Task: estimate the r2SCAN+rVV10 result for Li1 O6 Ti2 Y1 (space group R3) (remark: doubtful).
Answer: electron effective mass m* 2.85 m0